Calculated properties

orthorhombic Al3La3Zn8 in Immm / r2SCAN meta-GGA / width of the hyperbolic region 0.00 eV / avg. Im ε_inter for λ from 800 to 2500 nm 48
rhombohedral Ni3Pd3S8 in R-3m / r2SCAN meta-GGA / average Bader charge of Ni 0.73 e / average Bader charge of Pd 0.40 e / average Bader charge of S -0.42 e
trigonal Ga2Ir2MgY in P-3m1 / r2SCAN meta-GGA / average Bader charge of Y 1.80 e / average Bader charge of Mg 1.61 e / average Bader charge of Ir -1.83 e / average Bader charge of Ga 0.12 e
monoclinic Ac5O12Sn2 in C2/m / HSE06 hybrid DFT / calculated band gap in one spin channel 4.65 eV
tetragonal As2BaMn2 in I4/mmm / r2SCAN+SOC / MAE/V 0.44 MJ/m³ / magneto-crystalline anisotropy energy E_MCA 0.16 meV per magnetic atom
orthorhombic Ba2In3Pd5 in Ibam / r2SCAN meta-GGA / number of electrons in occupied 5p states per In atom 2.1 / occupied In 5p band center relative to the Fermi level -2.53 eV
Sc2ZnSn2 in P4/mbm / r2SCAN meta-GGA / ωp 2.71 eV / rms electron group velocity at EF 4.04 ×10⁵ m/s / λ × ρ0 29.5 ×10⁻¹⁶ Ω m² / ħω_p,min 2.25 eV / Drude plasma energy (maximum over directions) 2.91 eV / resistivity × MFP along the best axis 27.5 ×10⁻¹⁶ Ω m²
CrFe3Ir12 in P4/mmm / r2SCAN meta-GGA / net magnetization 0.15 μ_B/atom
trigonal AgAuNb2Se4 in P-3m1 / r2SCAN meta-GGA / NN Au–Se separation 2.44 Å / NN Ag–Se separation 2.51 Å / NN Nb–Se separation 2.59 Å
NiSnS in P213 / r2SCAN meta-GGA / absorptive part of the interband relative permittivity at 0.5 eV 9.7 / absorptive part of the interband relative permittivity at 0.75 eV 9.3 / absorptive part of the interband relative permittivity at 1 eV 19 / absorptive part of the interband relative permittivity at 1.25 eV 34 / absorptive part of the interband relative permittivity at 1.5 eV 25 / absorptive part of the interband relative permittivity at 2 eV 19
RbKTl2Br4 in P2/m / HSE06 hybrid DFT / calculated Eg^dir 4.07 eV / bandgap calculated with spin–orbit coupling (SOC) 3.86 eV / calculated direct band gap with SOC 3.86 eV
La2Au2SnSi in P3m1 / r2SCAN meta-GGA / NN Au–Si separation 2.64 Å / NN Au–Sn separation 2.66 Å / NN La–Au separation 3.26 Å / NN La–Si separation 3.26 Å
trigonal AgF6FrGe in P312 / r2SCAN meta-GGA / atomic volume 20.8 Å³/atom
rhombohedral Bi8Te9 in R-3m / r2SCAN+rVV10 / occupied Te 5p band center relative to the Fermi level -2.94 eV
rhombohedral Ru4SbZr3 in R-3m / r2SCAN meta-GGA / absorptive part of the interband relative permittivity at 0.5 eV 18 / absorptive part of the interband relative permittivity at 0.75 eV 9.8 / absorptive part of the interband relative permittivity at 1 eV 11 / absorptive part of the interband relative permittivity at 1.25 eV 21 / absorptive part of the interband relative permittivity at 1.5 eV 28 / absorptive part of the interband relative permittivity at 2 eV 20
monoclinic Br6IrSb in C2 / r2SCAN+rVV10 / CBM effective mass 1.60 m_e
orthorhombic AgBIr in Fdd2 / r2SCAN meta-GGA / compression modulus 210 GPa
triclinic C26H12N4S2 in P-1 / r2SCAN+rVV10 / NN C–H separation 1.08 Å / NN C–N separation 1.16 Å / nearest-neighbour C–C distance 1.36 Å / NN C–S separation 1.73 Å
tetragonal At6Cs2KTh in P4/mmm / r2SCAN+rVV10 / Th 6d partial density of states at the Fermi level per eV per Th atom 3.67 / Th 5f partial density of states at the Fermi level per eV per Th atom 0.55 / At 6p partial density of states at the Fermi level per eV per At atom 0.099
tetragonal AlCa2FO3 in P4/nmm / r2SCAN+SOC / spin-splitting energy ΔE (VB) 0.00 meV / α (VB spin splitting) 0.00 eV Å / conduction-band spin splitting Δc 0.00 meV / linear spin-splitting coefficient of the conduction band 0.00 eV Å
orthorhombic B2LaRu in Cmcm / r2SCAN meta-GGA / calculated energy gap 0.00 eV
monoclinic Ag2Ir3O8 in C2/m / r2SCAN meta-GGA / elastic constant C11 66.1 GPa / elastic constant C12 61.5 GPa / elastic constant C13 72.9 GPa / elastic constant C22 251 GPa / elastic constant C23 116 GPa / elastic constant C33 255 GPa
monoclinic ordered Hf0.5Ti0.5S2 in P2/m / r2SCAN+rVV10 / compression modulus 40 GPa
orthorhombic H2O5Sr3V2 in Immm / r2SCAN meta-GGA / Néel transition temperature 250 K / mean-field critical temperature 608 K / Weiss constant θ -513 K / bandwidth of spin-wave excitations 165 meV / maximum magnon velocity 74 km/s